{"compound": "β-BaHfP2O8", "method": "r2SCAN meta-GGA", "formation energy [eV/atom]": -3.10}
{"compound": "Cd6ZnTe7", "space_group": "R3m", "method": "r2SCAN+rVV10", "electron effective mass [m_e]": 0.10}
{"compound": "ordered Cd0.25Hg0.25Zn0.5Te", "space_group": "No. 160", "method": "SevenNet-0 (machine-learned potential)", "volume [Å³/atom]": 32.9}
{"compound": "CdBr3", "space_group": "No. 5", "method": "HSE06 hybrid DFT", "remark": "doubtful: it relaxed to a cell whose proportions differ from the given one's by over 8%", "formation energy [eV/atom]": -0.79}
{"compound": "In5GaSe3S3", "space_group": "No. 156", "system": "+2.25% equibiaxial strain in (0001), other strain components zero", "method": "rVV10", "lowest optical phonon at the zone centre (negative if imaginary) [cm⁻¹]": 14.81}
{"compound": "Ta4NbW", "space_group": "No. 12", "system": "+1.6% equibiaxial strain in (010), other strain components zero", "method": "DFT (PBEsol)", "lowest optical phonon at the zone centre (negative if imaginary) [cm⁻¹]": 103.5}
{"compound": "SrYAlGa3", "space_group": "R3m", "method": "DFT (PBEsol)", "density of states within about 0.4 eV of the Fermi level [states/eV per atom]": 0.492, "shear modulus (Hill average) [GPa]": 44.01, "Young's modulus (Hill average) [GPa]": 107.9, "highest zone-centre vibration of the computed cell [cm⁻¹]": 289.0, "energy of mixing from SrYAl4 and SrYGa4 in the F-43m structure [meV/atom]": -9.750, "Poisson's ratio (Hill average)": 0.227}
{"compound": "MgZr2Cu", "space_group": "P4mm", "method": "MS-B86bl", "formation energy [eV/atom]": -0.09}
{"compound": "Fe2RuZn3", "space_group": "No. 123", "method": "HSEsol", "remark": "doubtful: the cell isn't fully relaxed", "density of states within about 0.2 eV of the Fermi level [states/eV per atom]": 0.314, "spin polarisation near the Fermi level [%]": -29.68, "largest spin moment on one atom [μB]": 3.188}
{"compound": "Sc2Ru2Al", "space_group": "No. 71", "system": "biaxial ε∥ = +0.8%, (001) plane", "method": "r2SCAN meta-GGA", "volume [Å³/atom]": 17.7}
{"compound": "AgCuO2", "space_group": "No. 53", "method": "HSE06 hybrid DFT", "remark": "doubtful: it includes the strain energy of another functional's geometry", "energy relative to the Pmmm structure [meV/atom]": 39.71}
{"compound": "ZrNb2N", "space_group": "No. 129", "method": "DFT-LDA", "calculated band gap [eV]": 0.00}